ScSe (scandium monoselenide) (space group P63/mmc) was studied in LDA, where its DOS near EF (about ±0.4 eV) equals 0.681 states/eV per atom.
Within PBEsol, Y8P4Se3 (space group C2/m) is found to have a DOS near EF (about ±0.4 eV) of 0.363 states/eV per atom.
Within PBEsol, Ag_Rh (next to 6 Rh and 6 Sn) in Rh5Sn3 (space group Cmmm) (site fraction 1/20) is found to have a DOS near EF (about ±0.4 eV) of 0.500 states/eV per atom.
Within PBEsol, W substituting for Ta in TaNi9Sb2 (space group P4/mmm) (1 in 4) is found to have a DOS near EF (about ±0.4 eV) of 0.725 states/eV per atom.
Within r²SCAN, Ti_Cr (next to 2 Br and 4 Te) in a sheet of Cr2Te2BrI (site fraction 1/12) is found to have a DOS near EF (about ±0.4 eV) of 0.208 states/eV per atom, a spin polarization near the Fermi level of 70.45 %, a total magnetization of the cell of 34.25 μB and a maximum atom-resolved spin moment of 3.332 μB.
Pb substituting for Ta in TaIrSi (space group Pnma) (1 in 8) was studied in HSE06, where its DOS near EF (about ±0.4 eV) equals 0.227 states/eV per atom.
La4Y4SnGe3O2 (space group Amm2) was studied in r²SCAN, where its DOS near EF (about ±0.4 eV) equals 0.746 states/eV per atom and its ΔE_mix vs. I4/mmm La2Y2Sn2O and I4/mmm La2Y2Ge2O equals 7.408 meV/atom.
Within WC, PdAl2 (space group Fm-3m) is found to have a DOS near EF (about ±0.4 eV) of 0.398 states/eV per atom.
Ru2Rh3CoAl6 (space group I4/mmm) was studied in r²SCAN-L (remark: doubtful), where its DOS near EF (about ±0.4 eV) equals 0.282 states/eV per atom.
Within r²SCAN, Ga_Zn (site 1 of 2) in Ti12AgZn3 (space group P4/mmm) (site fraction 1/6) is found to have a DOS near EF (about ±0.4 eV) of 1.205 states/eV per atom.
Cu_i^0 in Pt2S2SeTe (space group Cm) (36-atom supercell) was studied in HSE12, where its DOS near EF (about ±0.4 eV) equals 0.202 states/eV per atom.
Within PBEsol, Vac_O^0 (site 2 of 4) in W2TiVO8 (space group Imm2) (36-atom supercell) (remark: doubtful: the cell isn't fully relaxed) is found to have a DOS near EF (about ±0.4 eV) of 0.446 states/eV per atom, a spin polarization near the Fermi level of 16.18 %, a total magnetization of the cell of 1.226 μB and a maximum atom-resolved spin moment of 0.918 μB.